Simulation summary

DFT (LDA) run on post-perovskite MgGeO₃, (110) face, 5.4 Å thin film (remark: doubtful: it includes the strain energy of another functional's geometry) finished: E_surf = 1.5 J/m2
DFT (r2SCAN) run on monoclinic Ni₇Zr₂ (C2/m), (001) face, 6.0 Å thin film finished: E_surf = 2.4 J/m2
hybrid DFT (HSE06) run on tetragonal Ru₅NbTi₄ (P4/mmm), (110) face, 8.7 Å thin film (remark: doubtful: it includes the strain energy of another functional's geometry) finished: E_surf = 2.8 J/m2
DFT-PBEsol run on β-AlPt, (110) face, 6.5 Å thin film finished: E_surf = 1.2 J/m2
HISS run on tetragonal TaCrC₂ (P4/mmm), (110) face, 8.6 Å thin film (remark: doubtful: it includes the strain energy of another functional's geometry) finished: E_surf = 2.2 J/m2
HSE12 run on BaVRuO6 (P312), (11-20) surface, 7.7 Å film (remark: not the ground state; doubtful: it includes the strain energy of another functional's geometry) finished: E_surf = 0.3 J/m2
DFT-PBEsol run on monoclinic AlIn₂P₃ (Cm), (010) face, 18.3 Å thin film finished: E_surf = 0.8 J/m2
HSE12 run on tetragonal Al₅Ni₃PtRu (P4mm), (110) face, 8.4 Å thin film (remark: doubtful: it includes the strain energy of another functional's geometry) finished: E_surf = 1.8 J/m2
hybrid DFT (HSE06) run on Y2ZnSn (P21/m), (100) surface, 11.2 Å film (remark: doubtful: it includes the strain energy of another functional's geometry) finished: E_surf = 1.2 J/m2
PBEsol+D3(BJ) run on MgCd2SSe2 (Imm2), (100) surface, 12.6 Å film (remark: doubtful: it includes the strain energy of another functional's geometry) finished: E_surf = 0.6 J/m2
hybrid DFT (HSE06) run on hexagonal SnCu₃ (P6₃/mmc), (101̄0) face, 9.5 Å thin film (remark: doubtful: it includes the strain energy of another functional's geometry) finished: E_surf = 1.0 J/m2
DFT (LDA) run on Mg4Ag5Bi (P4/mmm), (110) surface, 7.1 Å film (remark: doubtful: it includes the strain energy of another functional's geometry) finished: E_surf = 1.0 J/m2
MACE-MPA-0 (machine-learned potential) run on monoclinic Sn₂Ni₃Sb₂ (Cm), (010) face, 6.0 Å thin film finished: E_surf = 0.8 J/m2
DFT-PBEsol run on orthorhombic SnSi₃C₂Ge₂ (Fmm2), (110) face, 12.3 Å thin film finished: E_surf = 1.0 J/m2
r²SCAN+rVV10 run on monoclinic TlPO₃ (P2₁/c), (001) face, 6.0 Å thin film (remark: doubtful: it includes the strain energy of another functional's geometry) finished: E_surf = 0.3 J/m2
rev-vdW-DF2 run on rhombohedral BiSc₂S (R3̄m), (112̄0) face, 3.8 Å thin film (remark: doubtful: it includes the strain energy of another functional's geometry) finished: E_surf = 0.9 J/m2